DFT results

We ran DFT (r2SCAN) on Rh₄Ba₃ (space group Immm) and found that its formation energy is -0.15 eV atom⁻¹.

When PtCa₂SiI (space group R3m) (wavelength: 633, thickness: 10) is calculated with DFT (r2SCAN), the minimum principal-axis plasma energy ħω_p,min is 0.55 eV, the R(633 nm) is 49 %, the Q_LSP (−ε′/ε″) at 633 nm is 0.00, the color coordinate L* is 64, the a* value is 16 and the b* is 16.

When Ba2Nb5O8N (space group P4/mmm) is calculated with DFT (r2SCAN), the net magnetic moment μ is 0.00 μ_B/atom.

When Rb3Al4SbBr12 (space group I23) is calculated with r2SCAN+rVV10, the mean atomic volume is 33.3 Å^3/atom.

We ran DFT (r2SCAN) on La₂PI (space group P3̄m1) and found that its mean atomic volume is 31.8 Å^3/atom.

We ran phonons alone in PBEsol, at 300 K on TiIn (space group P4/mmm) and found that its electron mean free path at 300 K is 7.4 nm.

We ran DFT (PBEsol) on In₄AuIrLi (space group P4/mmm) and found that its electron-phonon resistivity at 300 K is 14.2 micro-ohm cm.

We ran DFT (r2SCAN) on Tl₂Y (space group P6/mmm) and found that its net magnetic moment μ is 0.00 μ_B/atom.

When tantalum oxydichloride (space group C2/m) is calculated with hybrid DFT (HSE06), the calculated E_gap is 1.86 eV.

When SnNaN (space group P6₃mc) is calculated with r2SCAN with independent particles and rev-vdW-DF2's gap, where absorption reaches 1 per μm (remark: by direct transitions alone, 0.51 eV above the indirect gap), the threshold energy hν for an absorption coefficient of 1 per micron is 1.44 eV.

When Sn₃BiSe₄Br (space group Cm) is calculated with r2SCAN+rVV10, the mass per unit volume is 5.95 g cm⁻³, the formation energy ΔEcp relative to the most competing phases is 55 meV/atom and the crystal binding energy relative to isolated atoms is 3.28 eV atom⁻¹.

When CdLi₂GeSe₄ (space group Pmn2₁) is calculated with DFT (r2SCAN), the formation energy is -0.89 eV atom⁻¹.